Formula & Case & Theory & Remark & Result \\
\hline
Si(111) terminated with one H per outermost Si atom & etch step (*Si)3SiH + H2O(g) + NH3(g) → (*Si)3Si(OH) + H2(g) + NH3(g) (H2O replacing H, with NH3 as the proton's relay), 1.15 nm² cell & rev-vdW-DF2//r2SCAN+rVV10 & r2SCAN+rVV10 missed its lab check on barriers; a higher saddle may lie on the way; the saddle covers only part of the step & E(TS) − E(adsorbed state) 0.76 eV; ETS relative to the separated reactants 0.25 eV; backward barrier from the adsorbed product state 1.06 eV \\
α-cristobalite SiO2(101) with 2.4 OSiMe3 and 2.4 OH per nm² & reaction O-H* + SiMe3(NMe2) → O-SiMe3* + HNMe2 (first ligand exchange), 1.63 nm² cell & HSE06-D3(BJ)//r2SCAN+rVV10 & r2SCAN+rVV10 missed its lab check on barriers & barrier height referenced to the adsorbed state 0.61 eV; TS energy vs. separated reactants 0.09 eV; backward barrier from the adsorbed products 1.24 eV; overall reaction barrier, maximum energy rise from any state to a subsequent state, including product desorption 0.61 eV \\